First-principles data

| Compound | Space group | Case | Functional | Total magnetic moment difference (cell with one vacancy minus perfect cell) [μ_B] |
|---|---|---|---|---|
| BiCdAgY5 | Fmmm | neutral bismuth-site vacancy | r2SCAN | 0.00 |